Computed values

monoclinic ordered BaSn0.75Ge2.25 (Cm) (+0.8% uniaxial strain along [001]) was studied in PBEsol, where its density of states N(E) averaged over approximately EF ± 0.4 eV equals 0.429 states/eV per atom, its strain energy Es equals 0.395 meV per atom and its longitudinal stress in uniaxial tension (+) or compression (−) equals 0.586 GPa. cubic intermetallic MnAu7 (Fm-3m) (on the lattice of MnRh7) was studied in r2SCAN, where its density of states N(E) averaged over approximately EF ± 0.4 eV equals 0.347 states/eV per atom and its maximum local spin moment equals 4.128 μB. Within PBEsol, monoclinic intermetallic Ti4Pt2In5 (P2/m) (on the lattice of Hf4Pt2In5) is found to have a density of states N(E) averaged over approximately EF ± 0.4 eV of 0.828 states/eV per atom. Within rev-vdW-DF2, monoclinic tantalum tungsten rhenium sulfide (TaW2ReS8) (Cm) (-1% uniaxial strain along [001]) is found to have a density of states N(E) averaged over approximately EF ± 0.4 eV of 0.367 states/eV per atom, a strain energy Es of 1.247 meV per atom and a longitudinal stress in uniaxial tension (+) or compression (−) of -1.982 GPa.